Calculated properties

formula; space group; system; functional; remark; result
single gas-phase pair of neutral Sr and Pb atoms; -; energies in the center-of-mass system, collision at zero impact parameter, lowest state found; scalar-relativistic LDA; "not checked against measurements; lacks spin-orbit coupling, which matters here"; "minimum approach distance at an energy of 1 eV 2.337 angstrom; minimum approach distance at an energy of 3 eV 2.157 angstrom; minimum approach distance at an energy of 10 eV 1.868 angstrom; minimum approach distance at an energy of 30 eV 1.576 angstrom; minimum approach distance at an energy of 100 eV 1.254 angstrom"
GaSb; F-43m; intrinsic stacking fault on (111); r²SCAN; -; "excess volume per unit fault area, ΔV/A 0.027 angstrom; change in electron potential energy across the fault in the direction of the cation face -0.018 eV"
amorphous In-Ga-Zn oxide (In:Ga:Zn = 1:3:2); -; Ga atom (bonded to 4 O at 1.82 to 1.88 Å), defect-free, quenched sample 3; r²SCAN with semicore states; "such values missed their lab check; a learned potential made the glass"; ⁷¹Ga C_Q 25.4 MHz
SiO2 on (110) silicon (model 2); -; "Si atom (bonded to 4 O at 1.59 to 1.84 Å; 0.0 Å from the defect's centre; 3.3 Å into the amorphous SiO2 from the interface) at a Si dangling bond (backed by three O) (charge +1; 3.2 Å into the amorphous SiO2 from the interface) in a stack"; HSE06 ΔSCF; "atoms' shifts narrowly missed their lab check; one small model of the interface; the frozen core made Si's shifts 12% too large in test molecules; includes this model's interface dipole"; Si 2p core-level binding-energy shift ΔE_B from the average peak position inside the pristine silicon 5.54 eV
gas-phase dissociative ionization e⁻ + TiCp(OMe)2 → TiCp(OMe)⁺ + OCH3 + 2 e⁻; -; -; B2GP-PLYP-D3(BJ)//ωB97X-D3(BJ); not checked against measurements; thermodynamic energy threshold E_thr at 0 K 10.38 eV
Ge (Fd-3m) with P on 0.463% of the Ge sites (2.0×10²⁰ cm⁻³); -; periodic array of neutral dopants, at the undoped r2SCAN lattice, no spin-orbit coupling, conduction band edge taken at L; LAK on r²SCAN geometries; the same calculation in HSE06 missed its lab check; calculated doping-induced change in the separation of the host-like conduction and valence band edges -0.019 eV
Si nitride Si-N scission by H3PO4 (Si(NH2)2F-NH2 cluster, aqueous phase); -; microsolvated by 3 extra waters, 1 mol/L etchant, associative route; B3LYP-D4/C-PCM; "this method missed its lab check; ωB97M-V's Si-N barriers are far below those from measured etch rates"; Gibbs energy change at 25 °C on going from the structure at the foot of the ωB97M-V barrier to the one at its top 44.3 kJ/mol
aqueous cleavage of the Si-N bond of SiH(NH2)2-NHSiH3 (a cluster model of hydrogen-rich nitride or polysilazane) by F⁻; -; microsolvated by 3 extra waters, 1 mol/L etchant, associative route; ωB97M-V/C-PCM//B3LYP-D4; this method missed its lab check; "G_rel of the reactant complex (RC) at 25 °C, with the infinitely separated reactants set to zero 33.0 kJ/mol; first transition-state free energy referenced to the reactants at infinite separation (silicon–fluorine bond formation, 25 °C) 53.0 kJ/mol; Gibbs free energy of the first intermediate (adduct) relative to the separated reactants at 25 °C 31.7 kJ/mol; ΔG of TS2 vs. separated reactants (H transfer, 25 °C) 66.6 kJ/mol; relative free energy at 25 °C of the adduct formed as the second intermediate, with the sum of the isolated reactants set to zero 68.9 kJ/mol; free energy at 25 °C of the third activated complex (cleavage of the Si-N bond) with the separated reactants taken as zero 71.0 kJ/mol"
unsupported ultrathin film of rutile-phase TiO2 (P42/mnm) consisting of 10 cation planes parallel to (101); -; uncovered surfaces; r²SCAN+rVV10; this method missed its lab check; "relative change in interlayer spacing from the bulk value for cation layers 1 and 2 (layer 1 at the surface, mean of the two faces) -5.2 %; relative change in interlayer spacing from the bulk value for cation layers 2 and 3 (layer 1 at the surface, mean of the two faces) 3.0 %; relative change in interlayer spacing from the bulk value for cation layers 3 and 4 (layer 1 at the surface, mean of the two faces) -1.7 %; relative change in interlayer spacing from the bulk value for cation layers 4 and 5 (layer 1 at the surface, mean of the two faces) 1.2 %; relative change in interlayer spacing from the bulk value for cation layers 5 and 6 (layer 1 at the surface, mean of the two faces) -1.0 %"
Al(C2H5)3F(ads) on Al3Ta(110) with Al termination; -; -; rev-vdW-DF2; -; "shortest interfacial F–Al bond, adsorbate F to surface Al 1.83 angstrom; maximum Al-C bond length within the adsorbate 2.04 angstrom; length of the longest C-C bond within the adsorbed species 1.54 angstrom; d_Al–F of the adsorbed species 1.89 angstrom"
alpha-aluminum oxide; R-3c; carbon incorporated on the aluminum sublattice, charge +3, spin 1, about C1 symmetry, nucleus: Al with 6 O at 1.83 to 1.99 Å, 1.88 Å from the atom with the most spin; HSE06; the isotropic part lacks core polarization; "a_iso(²⁷Al) -12.7 MHz; ²⁷Al anisotropic hyperfine constant b (A∥ = a + 2b) 0.62 MHz"
low-density amorphous structure of InGaZnO4 at 4.75 grams per cubic centimetre; -; Zn atom (bonded to 4 O at 1.95 to 2.12 Å), pristine, quenched model 6; r²SCAN with semicore states; "such values missed their lab check; a learned potential made the glass"; C_Q(⁶⁷Zn) 27.3 MHz